DFT results

According to r²SCAN, the Pb$_{Zn}$ defect in wurtzite ZnO (lowest-energy configuration for each charge state) (remark: not checked against measurements) has a relaxation volume ΔV$_{rel}$ of the +2 charge state, Fermi energy at the valence band edge of 16.0 Å3, a relaxation volume at charge +2, Fermi level at the bottom of the conduction band of 19.3 Å3, a formation energy shift per percent of tensile biaxial (001) strain, q = +2, at E$_F$ = E$_V$ of -201 meV/% and a rate of change of formation energy with axial tensile strain, stress applied along [100] only, charge +2, electron chemical potential at the valence band maximum of -53 meV/%.
At the r2SCAN+rVV10 level, the etch step (*O)SiF3 + *Si-F → *O-*Si + SiF4(g) (SiF4 leaving, with a neighbour's F; once the site has reacted with 2 HF) on a-SiO$_2$ with 4.1 F atoms/nm² (at the silicon atom originally bound to fluorine at 1.56, 1.57 and 1.57 Å and to oxygen at 1.60 Å, with the 1.60 Å bond being cleaved, 1.45 nm² slab model) (remark: this method missed its lab check on barriers; one patch of a glass that a learned potential made; one site of one small amorphous model; the surface is metastable, as it has a lower form) shows an activation energy of 3.39 eV and a backward activation energy E$_a$,b (adsorbed products as reference) of 1.24 eV.
At the HSE level, the Cr$_{Ga}$ defect in zinc-blende GaP (space group No. 216) (charge 0, spin 3/2, about C3v symmetry, nucleus: P with 3 Ga at 2.35 Å and 1 Cr at 2.38 Å, 2.38 Å from the atom with the most spin) (remark: the isotropic part lacks core polarization) shows a ³¹P Fermi contact hyperfine constant of -10.4 MHz and an anisotropic part of the ³¹P hyperfine tensor, (A∥ − a$_{iso}$)/2 of 1.70 MHz.
At the B3LYP-D4/C-PCM level, the first intermediate in the aqueous cleavage of the Si-Si bond of Si(OH)2-Si on an edge of a ten-atom cage cut from silicon and capped with H, as on a (100) face (a cluster model of silicon) by HF2⁻ with NH4⁺ (3 further explicit waters, etchant at 1 mol/L, its parts already together, associative path; at this point: adduct) shows a Si-Si bond distance (bond to the leaving group) of 2.368 angstrom, a new-bond length d(Si–F) of 1.805 angstrom and an angle between the newly bound group and the leaving group at the reaction center of 88 deg.
According to r²SCAN, the W$_{In}$–O$_{i}$ center in monoclinic indium gallium zinc oxide (InGaZnO$_4$) (space group No. 10) (cation-ordered structure, In site coordinated by 6 O, average distance 2.19 Å, total magnetic moment 0 μB for q = +3 and 1 μB for q = +2, metastable configuration for q = +3) (remark: one charge is never the lowest (negative U); such values missed their lab check) has an effective harmonic phonon energy of the q = +3 potential energy curve in the +3/+2 configuration coordinate diagram of 30 meV and an effective harmonic phonon energy of the q = +2 potential energy curve in the +3/+2 configuration coordinate diagram of 25 meV.
According to GGA-PBEsol, the band of the antisymmetric Hf-O stretch of O bonded to three Hf and Ru (one mode per cell) at the reacting site after the step O-H* + Ru(EtCp)(dmpd) → O-Ru(EtCp)* + Hdmpd (dmpd = 2,4-dimethylpentadienyl) on OH-covered monoclinic HfO$_2$($\bar{1}$11) (2.3 terminal OH nm⁻², 2.3 bridging OH nm⁻²) (cell area 1.3 nm²) (remark: such values missed their lab check in r2SCAN+rVV10; the product may have lower forms; less sure, as it couples to atoms that were held) has a harmonic vibrational frequency of 601 cm^-1.
At the rev-vdW-DF2 level, the band of the symmetric Si-F stretch of F bonded to Mo and Si (one mode per cell) at the reacting site before the step F* + SiF3* → SiF4 (earlier: SiF4 dissociates at its bond to F) on Mo(110) (clean) (cell area 1.1 nm²) (remark: not checked against measurements) shows an infrared intensity I$_⊥$ (per cell, field perpendicular to the surface plane) of 17 km/mol.
At the LAK on r2SCAN geometries level, Si$_3$Ge (space group P-4m2) in which Pb replaces 2.08% of the Si atoms (7.5×10²⁰ cm⁻³) (chemically ordered alloy, neutral supercell dopants, site coordinated by 2 Si + 2 Ge, host r2SCAN lattice constants, mm2 site symmetry, SOC neglected) (remark: not checked against measurements; another form is close in energy, and other methods may prefer it) shows a conduction valley energy at k = 0.33·Z (from Γ) relative to the CBM in the undoped host of 0.156 eV and a shift on doping of the conduction valley located 0.33 of the way from Γ to Z relative to the conduction band minimum of -0.012 eV.